We ran r2SCAN meta-GGA on YPd (Pnma) and found that its plasma energy in r2SCAN is 3.80 eV, its resistivity at 300 K of a square wire 8 nm wide in r2SCAN is 34.4 μΩ cm, its phonon-limited resistivity at 77 K by Ziman's formula in r2SCAN is 5.23 μΩ cm, its Drude lifetime of the electrons at 300 K in r2SCAN is 12.6 fs, its rise of the phonon-limited resistivity with temperature at 300 K in r2SCAN is 0.348 % per K and its ratio of the highest to the lowest resistivity by direction in r2SCAN is 1.89.